Simulation summary

Compound; Space group; Case; Method; Remark; E_f [eV]
Mo5S6Se4; Cm; point defect S_{Mo}^{0} (next to 5 S and 1 Se), 30-atom supercell, referenced to the pure elements; rVV10; -; 5.44
Sr2Zn4AlGe3; P-4m2; point defect V_{Zn}^{0} (site 3 of 3), 30-atom supercell, referenced to the pure elements; HSE06; doubtful: it includes the strain energy of another functional's geometry; 0.80
Sn3Ge7Si6; Cm; point defect V_{Sn}^{0} (site 3 of 3), 32-atom supercell, referenced to the pure elements; PET-MAD-S 1.6 (machine-learned potential); -; 1.64
GeSi6C6Sn; Cm; point defect V_{Si}^{0} (site 2 of 6), 28-atom supercell, referenced to the pure elements; HSE06; doubtful: it includes the strain energy of another functional's geometry; 0.72
SnGeTe2; C2; neutral Sn vacancy (site 1 of 3), 36-atom cell, from the pure elements; vdW-DF2; doubtful: it includes the strain energy of another functional's geometry; 0.44
Sc2Ni3Sn2; R3m; point defect V_{Sc}^{0} (13-fold site), 28-atom supercell, referenced to the pure elements; PBEsol; -; 3.38
Mg4Sc5Au; P4/mmm; point defect V_{Au}^{0}, 40-atom supercell, referenced to the pure elements; SOGGA; doubtful: it includes the strain energy of another functional's geometry; 2.67
Ni2AuIn; P4/mmm; point defect In_{Au}^{0}, 32-atom supercell, referenced to the pure elements; AM05; doubtful: it includes the strain energy of another functional's geometry; 0.11
Y3CuAl3Ge2; P31m; point defect V_{Al}^{0}, 27-atom supercell, referenced to the pure elements; PET-OMAD-S (machine-learned potential); -; 1.19
Ba2Pt4NiGe3; P-4m2; point defect V_{Ge}^{0} (4-fold site), 30-atom supercell, referenced to the pure elements; PBEsol; -; 1.88
ScPtZn; Cmcm; point defect V_{Zn}^{0}, 36-atom supercell, referenced to the pure elements; r2SCAN; -; 1.46
RhCo2Al3; P4/mmm; neutral Rh vacancy, 24-atom cell, from the pure elements; HSE06; doubtful: it includes the strain energy of another functional's geometry; 2.82
Mg2Pd3Sn2; R3m; point defect V_{Sn}^{0} (11-fold site), 28-atom supercell, referenced to the pure elements; mBEEF; doubtful: it includes the strain energy of another functional's geometry; 2.31
V6MoAl; Pm-3; point defect Mo_{V}^{0}, 32-atom supercell, referenced to the pure elements; PET-OMat-S (machine-learned potential); -; -0.03
V2Ru3Ir3; P-6m2; point defect Ir_{V}^{0} (site 2 of 2), 24-atom supercell, referenced to the pure elements; PET-OMAD-S (machine-learned potential); -; 1.06
LaNi3GaB; P-31m; point defect V_{La}^{0} (next to 6 B, 2 La and 12 Ni), 36-atom supercell, referenced to the pure elements; r2SCAN; -; 1.28
GeSi2; Pmna; point defect Ge_{i}^{0}, silicon-rich, 24 atoms/cell; TPSS; doubtful: it includes the strain energy of another functional's geometry; 3.32
In6GaAlN8; Cm; point defect V_{N}^{0} (site 4 of 8), 32-atom supercell, referenced to the pure elements; HSE06; doubtful: it includes the strain energy of another functional's geometry; 2.48
ScNbCo4; F-43m; point defect Nb_{Sc}^{0}, 24-atom supercell, referenced to the pure elements; PBEsol; -; 0.46
Rh5Ga2Ge; Pbam; point defect Ga_{Rh}^{0} (next to 4 Ga, 1 Ge and 8 Rh), 32-atom supercell, referenced to the pure elements; r2SCAN; -; -0.04
CdHgZnS3; P1; neutral S vacancy (site 4 of 4), 24-atom cell, from the pure elements; PET-OMAD-S+D3(BJ) (machine-learned potential); -; 2.78
YBiO2I2; P4mm; point defect Bi_{i}^{0}, 24-atom supercell, referenced to the pure elements; LDA; -; 5.06
Y2Sc5GaN8; C222; point defect N_{i}^{0}, 32-atom supercell, referenced to the pure elements; MACE-MPA-0 (machine-learned potential); -; 1.53
SrZn3Ga9; P-1; point defect Sr_{i}^{0}, 26-atom supercell, referenced to the pure elements; r2SCAN; doubtful: it includes the strain energy of another functional's geometry; -0.08